vanadium(III) oxyfluoride (VOF) (#31) | r2SCAN+U | spin polarisation of the current along its most favourable direction: 0.0 % | maximum altermagnetic spin splitting: 0.00 eV | mean altermagnetic band splitting: 0.000 eV | energy of the lowest non-altermagnetic order relative to the lowest altermagnetic order: -103.9 meV per magnetic atom
Sc2MnFeSi2 (#26) | DFT-r2SCAN | spin polarisation of the current along its most favourable direction: 23 % | maximum altermagnetic spin splitting: 0.35 eV | mean altermagnetic band splitting: 0.043 eV | energy of the lowest non-altermagnetic order relative to the lowest altermagnetic order: 6.9 meV per magnetic atom
V2BO4 (#227) | r2SCAN+U | spin polarisation of the current along its most favourable direction: 67 % | maximum altermagnetic spin splitting: 1.55 eV | mean altermagnetic band splitting: 0.066 eV | energy of the lowest non-altermagnetic order relative to the lowest altermagnetic order: 99.2 meV per magnetic atom
iron(II) orthosilicate spinel | r2SCAN+U | spin polarisation of the current along its most favourable direction: 0.0 % | maximum altermagnetic spin splitting: 0.00 eV | mean altermagnetic band splitting: 0.000 eV | energy of the lowest non-altermagnetic order relative to the lowest altermagnetic order: -4.5 meV per magnetic atom